Calculated properties

r2SCAN+rVV10 gives the (10-11) surface of lanthanum titanium antimonide La₃TiSb₅ (P6₃/mcm, no. 193) (top layer La, then Sb) a vacuum work function of 3.68 eV.
r2SCAN gives the (0001) surface of Zr5GeSb3 (P63/mcm) (ending in Zr3Sb3 over Zr2Ge) a vacuum work function of 3.76 eV.
r2SCAN gives the (100) surface of Sc4Pd3Zn (P4/mmm) (ending in Pd3Zn over 4 Sc) a vacuum work function of 4.33 eV.
r2SCAN gives the (001) surface of strontium zinc indium germanide Sr₂Zn₄InGe₃ (P-4m2, no. 115) (top layer Sr, then Ge) a vacuum work function of 2.09 eV.
r2SCAN predicts that the (010) surface of Mn2Ni3Pt3 (Pmmm) (ending in Ni2Pt2 over Mn2NiPt) has a vacuum work function of 4.94 eV.
r2SCAN gives the (100) surface of Y2Hf2N3 (C2/m) (ending in Y over N) a vacuum work function of 3.26 eV.
r2SCAN predicts that the (110) surface of La₅Ru₂ intermetallic (C2/c, no. 15) (top layer La, then Ru) has a vacuum work function of 2.58 eV.
r2SCAN gives the (001) surface of La₂Ag₃InGa₄ intermetallic (P-4m2, no. 115) (top layer half a plane of La, then Ga) a vacuum work function of 2.74 eV.
r2SCAN gives the (110) surface of thorium rhenium boride ThReB₄ (Cmmm, no. 65) (top layer 2 B, then Th) a vacuum work function of 3.79 eV.
r2SCAN predicts that the (112) surface of Ca2PdPt3Ge4 (P-4m2) (ending in PtGe over Ca2PdPtGe2) has a vacuum work function of 4.09 eV.
r2SCAN predicts that the (011) surface of hafnium niobium carbide HfNb₂C₂ (Immm, no. 71) (top layer Nb, then C) has a vacuum work function of 3.55 eV.
r2SCAN predicts that the (001) surface of FeAl₆ intermetallic (Cmcm, no. 63) (top layer half a plane of Al, then FeAl₂) has a vacuum work function of 4.39 eV.